First-principles data

| compound | space group | method | result | experimental value |
|---|---|---|---|---|
| Co2GeSi2 | P3m1 | r2SCAN | density 6.72 g/cm³; cohesive energy 4.73 eV/atom; states at Fermi level 0.34 per eV per atom | - |
| Lu3PtAu2In3 | P-62m | r2SCAN | density 12.59 g/cm³; energy above competing phases -10 meV/atom; cohesive energy 4.54 eV/atom; states at Fermi level 0.38 per eV per atom | - |
| plutonium trihydride (PuH3) | I4/mmm, No. 139 | r2SCAN | density 11.05 g/cm³; energy above competing phases 45 meV/atom; cohesive energy 3.11 eV/atom; states at Fermi level 0.09 per eV per atom | PuH3 (trigonal, P-3c1): density = 9.61 g/cm³ |
| HfPtSi | F-43m, No. 216 | r2SCAN | density 11.92 g/cm³; energy above competing phases 54 meV/atom; cohesive energy 6.68 eV/atom | - |
| Fe2RhPd | I4/mmm, No. 139 | r2SCAN | density 9.78 g/cm³; energy above competing phases 59 meV/atom; cohesive energy 4.85 eV/atom; states at Fermi level 0.77 per eV per atom | - |
| Tl2CrBr4 | Cmce, No. 64 | r²SCAN+U | density 5.64 g/cm³; energy above competing phases 22 meV/atom | - |
| layered lithium iron(III) oxide | R-3m, No. 166 | r2SCAN | density 4.35 g/cm³; energy above competing phases 62 meV/atom; cohesive energy 4.85 eV/atom | LiFeO2 (cubic, Fm-3m): density = 4.368 g/cm³ (single crystal) |
| vanadium monoxide (VO) | Pmmn, No. 59 | r2SCAN | density 5.72 g/cm³; cohesive energy 5.98 eV/atom | VO (Fm-3m): density = 5.758 g/cm³, cohesive energy = 1195 kJ/mol (heats of formation) |
| calcium hydride iodide (CaHI) | P4/nmm, No. 129 | r²SCAN+rVV10 | density 3.96 g/cm³; energy above competing phases -31 meV/atom; cohesive energy 3.30 eV/atom | density = 3.76 g/cm³ (PbFCl type) |
| La2BiSb | R-3m | r²SCAN+rVV10 | density 7.10 g/cm³; cohesive energy 4.86 eV/atom; states at Fermi level 0.078 per eV per atom | - |
| WMo2N2 | I4/mmm | PBE | density 11.83 g/cm³; energy above competing phases 111 meV/atom; cohesive energy 6.52 eV/atom; states at Fermi level 0.62 per eV per atom | - |
| RhAsTe | P213, No. 198 | r2SCAN | density 8.49 g/cm³; cohesive energy 4.08 eV/atom | RhAsTe (pyrite type, Pa-3): density = 8.66 g/cm³ (298 K, X-ray density) |
| caesium chromate (Cs2CrO4) | Cmc21, No. 36 | r2SCAN | density 4.19 g/cm³; energy above competing phases 33 meV/atom; cohesive energy 4.45 eV/atom | Cs2CrO4 (orthorhombic, Pnma): density = 4.237 g/cm³ (298 K) |
| Cs3Bi2 | P63mc, No. 186 | PBEsol | density 5.62 g/cm³ | - |
| lithium indium sulfide (LiInS2) | Pna21, No. 33 | r2SCAN | density 3.37 g/cm³; energy above competing phases -63 meV/atom; cohesive energy 3.61 eV/atom | density = 3.44 g/cm³ (single crystal, annealed, rose-coloured) |
| pyrochlore KOs2O6 | - | PBEsol | density 6.66 g/cm³; states at Fermi level 0.29 per eV per atom | - |
| cubic K3ScF6 | - | r²SCAN+rVV10 | density 2.61 g/cm³; energy above competing phases 53 meV/atom; cohesive energy 4.78 eV/atom | - |
| NaYMo2O8 | P422 | r2SCAN | density 4.80 g/cm³; energy above competing phases 40 meV/atom; cohesive energy 5.85 eV/atom | - |
| SrAuN | C2/m, No. 12 | r2SCAN | density 7.65 g/cm³; energy above competing phases 97 meV/atom; cohesive energy 3.94 eV/atom; states at Fermi level 0.05 per eV per atom | - |
| AgMgGaF6 | Imma, No. 74 | r2SCAN | density 3.99 g/cm³; energy above competing phases 24 meV/atom; cohesive energy 4.23 eV/atom | - |
| skutterudite iridium triantimonide | - | r2SCAN | density 9.13 g/cm³; energy above competing phases -77 meV/atom; cohesive energy 4.09 eV/atom | density = 9.32 g/cm³ (300 K) |
| Cs3NiO2(O2)2 | P-1, No. 2 | r²SCAN+U | density 4.02 g/cm³; energy above competing phases 4 meV/atom | - |
| lithium vanadyl arsenate (LiVO(AsO4)) | Pnma, No. 62 | r²SCAN+U | density 3.89 g/cm³; energy above competing phases -28 meV/atom | - |
| LuZrCo2Si6 | Amm2 | r2SCAN | density 6.04 g/cm³; energy above competing phases 9 meV/atom; cohesive energy 5.35 eV/atom; states at Fermi level 0.34 per eV per atom | - |